Formula, Symmetry, Theory, Static relative permittivity
CsPbI3 (cesium lead iodide), "Cmcm, No. 63", r2SCAN+rVV10, 16